Computed values

At the PET-OMat-S (machine-learned potential) level, the (001) surface plane of MnPd10 intermetallic (C2/m) (17.7-Å-thick slab) shows a surface energy of 1.6 J m⁻². At the hybrid DFT (HSE06) level, a Mg3SSe2(100) slab (Immm) (9.5-Å-thick slab) shows a surface energy of 0.9 J m⁻². At the r2SCAN+rVV10+SOC level, the (100) surface of CaCu2GeSe4 (I-42m) (12.2 Å film) (remark: doubtful: it includes the strain energy of another functional's geometry) shows a surface energy of 0.8 J m⁻². According to DFT (r2SCAN), an alpha-tellurium(IV) oxide(100) slab (P41212) (12.1-Å-thick slab) has a surface energy of 0.5 J m⁻². According to DFT (r2SCAN), the (100) surface plane of Cs2AuH5 (cesium gold hydride) (I4mm) (6.2-Å-thick slab) has a surface energy of 0.2 J m⁻². At the DFT (r2SCAN) level, the (0001) surface plane of PtCu3 intermetallic (P63/mmc) (4.2-Å-thick slab) shows a surface energy of 1.6 J m⁻². According to PET-OMat-S (machine-learned potential), the (11-20) surface plane of Cu2FeAlO4 (copper iron aluminum oxide) (P-3m1) (7.0-Å-thick slab) has a surface energy of 1.1 J m⁻². At the vdW-DF-cx level, the (100) surface plane of HfTaN (hafnium tantalum nitride) (P4/nmm) (8.2-Å-thick slab) (remark: doubtful: it includes the strain energy of another functional's geometry) shows a surface energy of 3.0 J m⁻².